{"compound": "hexagonal La2O3", "space_group": "P-3m1", "system": "Al on La's site next to Y on La's site, charge +1, spin 1/2, about C1 symmetry, nucleus: La with 7 O at 2.37 to 2.87 Å, 2.58 Å from the atom with the most spin", "method": "DD-PBE0 on HSE06 geometries", "remark": "a lower, rearranged state exists; the isotropic part lacks core polarization", "isotropic part of the ¹³⁹La hyperfine tensor [MHz]": -16.6, "b(¹³⁹La) (A∥ = a_iso + 2b) [MHz]": -1.48}